Simulation summary

Calculations on the removal of one surface atom as SiF2(g) on F/Si(100), coverage 10.2 F nm⁻², adsorbed on the clean p(2×2) buckled-dimer reconstruction (1.18 nm² cell) with rev-vdW-DF2//r2SCAN+rVV10 (remark: not checked against measurements; a rebuilt layer, which a real surface needn't reach; an upper bound) yield a removal energy (at the easiest site found, with any ligands taken from the surface) of 2.52 eV.